DFT results

Calculations on a Si vacancy near the interface of pseudomorphic Si0.75Ge0.25 on Si(001) (4.8 Å into the Si0.75Ge0.25 from interface 1, at a site bonded to 4 Si) with HISS (remark: one site in one model; a nearby site is lower; a lower state of another sort isn't counted; includes a wider rearrangement of the stack; the same calculation in HSE06 missed its lab check) yield an effective electron correlation energy, U_eff, of the defect in charge state -1 of 0.30 eV.
With r2SCAN, we obtain for an O2 molecule at an interstitial site in amorphous InGaZnO with an In:Ga:Zn ratio of 2:1:1 (at a site beside a void where it rests at charge 0 as a triplet O2 molecule, with O bonded to no metal, and O bonded to Zn at 2.38 Å, In at 2.63 Å) (remark: a learned potential made the glass; not checked against measurements, and a related check on crystals missed; one site in one model) an effective Hubbard correlation energy U of the defect of -0.25 eV.
Calculations on an O2 molecule at an interstitial site in amorphous InGaZnO with an In:Ga:Zn ratio of 2:3:1 (averaged over sites bordering voids) with HSE06 (remark: a learned potential made the glass; not checked against measurements, and a related check on crystals missed) yield an effective Hubbard correlation energy U of the defect of -0.14 eV.
With HISS, we obtain for self-trapped holes (a peroxide at charge +2) in amorphous In-Ga oxide (In:Ga = 1:1) (on atoms within a few Å of an O site at the top of the valence band, originally bonded to Ga at 1.87 Å, In at 2.04 Å, In at 2.23 Å) (remark: a learned potential made the glass; not checked against measurements, and a related check on crystals missed; a single hole may be bound too weakly; one site in one model; a lower form of another sort isn't counted) an effective Hubbard correlation energy U of the defect of -0.95 eV.
Calculations on an interstitial O2 molecule in amorphous In-Ga-Zn oxide (In:Ga:Zn = 4:1:1) (at a site beside a void where it rests at charge 0 as a triplet O2 molecule, with O bonded to no metal, and O bonded to In at 2.59 Å) with DD-PBE0 (remark: a learned potential made the glass; not checked against measurements, and a related check on crystals missed; one site in one model) yield an effective Hubbard correlation energy U of the defect of 0.64 eV.
With TASK, we obtain for oxygen interstitial near the heterointerface of an amorphous HfO2 film on amorphous InGaZnO4 (1.8 Å into the amorphous HfO2 from interface 1, bonded to 3 Hf at charge +2, bonded to 1 Ga + 2 Hf + 1 In at charge -2) (remark: one site in one model; the defect moves or rebonds away from this site; the same calculation in HSE06 missed its lab check) an effective electron correlation energy, U_eff, of the defect in charge state 0 of 2.10 eV.
With HSE06 (relaxed in HSE06), we obtain for O interstitial defect in a low-density amorphous InGaZnO4 network (5.24 g cm⁻³) (averaged across sites) (remark: a learned potential made the glass; not checked against measurements, and a related check on crystals missed) an effective Hubbard correlation energy U of the defect of -0.84 eV.
Calculations on N on O's site in amorphous In-Ga-Zn oxide (In:Ga:Zn = 1:2:1) (at an O site originally bonded to Ga at 1.86 Å, In at 2.06 Å, In at 2.16 Å) with HISS (remark: a learned potential made the glass; not checked against measurements, and a related check on crystals missed; a single hole may be bound too weakly; one site in one model; may include the glass's own relaxation) yield an effective Hubbard correlation energy U of the defect of 0.80 eV.
With HSE06, we obtain for the N_O defect in a-In-Ga-Zn-O with a cation ratio of In:Ga:Zn = 1:4:1 (at an O site with original Ga–O bond lengths of 1.88, 1.89 and 2.00 Å) (remark: a learned potential made the glass; not checked against measurements, and a related check on crystals missed; a single hole may be bound too weakly; one site in one model; may include the glass's own relaxation; includes a lasting rearrangement of the glass) an effective Hubbard correlation energy U of the defect of -0.32 eV.
With HISS, we obtain for an interstitial O2 molecule in amorphous In-Ga-Zn oxide (In:Ga:Zn = 1:3:2) (at a site beside a void where it rests at charge 0 as a triplet O2 molecule, with O bonded to no metal, and O bonded to no metal) (remark: a learned potential made the glass; not checked against measurements, and a related check on crystals missed; one site in one model) an effective Hubbard correlation energy U of the defect of 1.24 eV.
Calculations on an O vacancy near the interface of amorphous Al2O3 on amorphous SiO2 (2.6 Å into the amorphous Al2O3 from interface 1, at a site bonded to 3 Al) with HISS (remark: one site in one model; the same calculation in HSE06 missed its lab check) yield an effective electron correlation energy, U_eff, of the defect in charge state 0 of 2.15 eV.
With HSE06, we obtain for (O2)_i in a-In2O3 (next to a void, where at charge 0 it settles as molecular O2 in the triplet state, both O atoms lacking bonds to metal cations) (remark: a learned potential made the glass; not checked against measurements, and a related check on crystals missed; one site in one model; includes a lasting rearrangement of the glass) an effective Hubbard correlation energy U of the defect of -0.51 eV.
With HISS, we obtain for As on Ga's site near the interface of Al2O3 on As-terminated In0.5Ga0.5As(001) (8.4 Å into the In0.5Ga0.5As from interface 2, the lower As-terminated (001) face of In0.5Ga0.5As against Al2O3, at a site bonded to 4 As) (remark: one site in one model; the same calculation in HSE06 missed its lab check) an effective electron correlation energy, U_eff, of the defect in charge state +1 of 0.30 eV.
Calculations on self-trapped holes (a peroxide at charge +2) in amorphous In-Ga oxide (In:Ga = 3:1) (on atoms within a few Å of an O site at the top of the valence band, originally bonded to In at 2.01 Å, In at 2.09 Å, In at 2.11 Å) with HSE06 (relaxed in HSE06) (remark: a learned potential made the glass; not checked against measurements, and a related check on crystals missed; one site in one model) yield an effective Hubbard correlation energy U of the defect of -0.75 eV.
Calculations on a Si dangling bond (backed by three Si, a model of the Pb1 centre) near the interface of interface model 3 of SiO2 on Si(001) (1.1 Å from interface 1 on the Si side) with TASK (remark: one site in one model; the same calculation in HSE06 failed its lab check) yield an effective electron correlation energy, U_eff, of the defect in charge state 0 of 1.09 eV.
Calculations on an N vacancy near the interface of Al0.5Ga0.5N strained in-plane to the GaN(0001) lattice (1.0 Å into the Al0.5Ga0.5N from interface 1, the Ga-face (0001) of GaN against Al0.5Ga0.5N, site bonded to 1 Al + 3 Ga) with r2SCAN (remark: one site in one model; the same calculation in HSE06 missed its lab check) yield an effective electron correlation energy, U_eff, of the defect in charge state +2 of 0.00 eV, an effective electron correlation energy, U_eff, of the defect in charge state +1 of 2.59 eV, an effective electron correlation energy, U_eff, of the defect in charge state 0 of 0.25 eV and an effective electron correlation energy, U_eff, of the defect in charge state -1 of 0.86 eV.